{"compound": "BaSrMgReO6", "space_group": "F-43m, no. 216", "system": "uniaxially strained by +1.5% along [001]", "method": "PET-OMat-S (machine-learned potential)", "mean atomic volume [Å³/atom]": 13}
{"compound": "W3Mo4", "space_group": "R3m, no. 160", "system": "uniaxially strained by -0.75% along [0001]", "method": "EAM (force field)", "total energy per atom referenced to zero strain [meV/atom]": 0.976, "longitudinal stress in uniaxial tension (+) or compression (−) [GPa]": -2.656}